{"formula": "Al1 In1 S2", "sg": "Cc, monoclinic", "xc": "DFT-LDA", "CBM effective mass [mₑ]": 0.31}
{"formula": "Cs4 Sb2 Zn1", "sg": "R-3m, rhombohedral", "xc": "DFT (PBEsol)", "CBM effective mass [mₑ]": 0.26}
{"formula": "O4 Pb3 Sr1", "sg": "Cmmm, orthorhombic", "xc": "r2SCAN meta-GGA", "remark": "doubtful: the gap is so narrow that the bands may be inverted", "CBM effective mass [mₑ]": 0.10}
{"formula": "Mo3 O12 W1", "sg": "Pm, monoclinic", "xc": "MVS", "CBM effective mass [mₑ]": 0.47}
{"formula": "Br2 Cl1 Y1", "sg": "P1, triclinic", "xc": "rev-vdW-DF2", "remark": "doubtful", "CBM effective mass [mₑ]": 1.78}
{"formula": "AuSbS3", "sg": "Cmc21", "xc": "r2SCAN+D3(BJ)", "remark": "doubtful", "CBM effective mass [mₑ]": 0.71}
{"formula": "RbIrSe2", "sg": "P-3m1", "xc": "DFT (PBEsol)", "CBM effective mass [mₑ]": 0.35}
{"formula": "In2 Se4 Zn1", "sg": "P-42m, tetragonal", "xc": "r2SCAN meta-GGA", "CBM effective mass [mₑ]": 0.15}
{"formula": "Ca2 Cd1 Se6 Zn3", "sg": "P3m1, trigonal", "xc": "DFT (PBEsol)", "CBM effective mass [mₑ]": 0.13}
{"formula": "C1 O4 Si1", "sg": "P1, triclinic", "xc": "DFT-LDA", "CBM effective mass [mₑ]": 0.62}
{"formula": "Cl4 K1 Pd1 Rb1", "sg": "Pmmm, orthorhombic", "xc": "AM05", "remark": "doubtful", "CBM effective mass [mₑ]": 1.48}
{"formula": "Bi1 Cl6 Cu2 K1", "sg": "R-3, rhombohedral", "xc": "DFT (PBEsol)", "CBM effective mass [mₑ]": 0.70}
{"formula": "Ba2 Cl2 O2 Zn1", "sg": "C2/m, monoclinic", "xc": "SCAN+rVV10", "CBM effective mass [mₑ]": 0.46}
{"formula": "Cu3 O3 Te1 V1", "sg": "R3m, rhombohedral", "xc": "LDA+U", "CBM effective mass [mₑ]": 2.59}
{"formula": "In3Ga3S3TeSe2", "sg": "P31m", "xc": "rVV10", "remark": "doubtful: the gap is so narrow that the bands may be inverted", "CBM effective mass [mₑ]": 0.34}
{"formula": "Pb4 S1 Se2 Te1", "sg": "Cm, monoclinic", "xc": "optB86b-vdW", "remark": "doubtful", "CBM effective mass [mₑ]": 0.15}